Compound; Symmetry; System; Theory; Remark; Result
triclinic Ag2Zn2AlGaSe6; P1, triclinic; -; HSE; -; electron effective mass m* 0.14 mₑ
trigonal AgGaTe2; P3m1, trigonal; -; MS2; -; "mean density of states in a window of roughly ±0.2 eV centred on EF 0.390 states/eV per atom; average electron speed at the Fermi level 4.785 10⁵ m/s"
monoclinic AgCu8; C2/m, monoclinic; -; EAM (force field); -; average volume per atom 13 Å³ per atom
monoclinic SnGe3Se3Te; Pm, monoclinic; [010], [100] shear strain component = +2.25%; HSE06@PBE; -; calculated Eg (direct) 1.030 eV
trigonal As2WTe3; P-3m1, trigonal; cell parameters taken from As2SbTe3; HSE; -; calculated band-gap energy 0.0 eV
orthorhombic MnCo; Cmmm, orthorhombic; -; PET-OMat-S (machine-learned potential); not the ground state; "shear modulus (VRH average) 102.3 GPa; aggregate Young's modulus Y (VRH) 242.9 GPa; Poisson's ratio (Voigt–Reuss–Hill average) 0.187; vL (polycrystal) 5.521 km/s; polycrystalline transverse sound velocity 3.426 km/s; Debye temperature from elastic wave velocities 508.0 K"
monoclinic Mg2Cd2Se3Te; C2, monoclinic; -; mTASK; -; electron effective mass m* 0.26 mₑ
monoclinic ferrocene (C10H10Fe); -; external pressure of 4 GPa; DD-r2SCANH; -; calculated Eg (direct) 6.621 eV